First-principles data

Compound & System & Functional & Remark & ΔrG(25 °C) [kJ mol⁻¹] \\
\hline
the aqueous reaction Si(OH)(CH3)3 + HF → CH4 + SiF(OH)(CH3)2 & undissociated molecules at 1 mol/L in pure water, no explicit solvent & ωB97M-V/C-PCM//B3LYP-D4 & checked against only a few measurements & -153.1 \\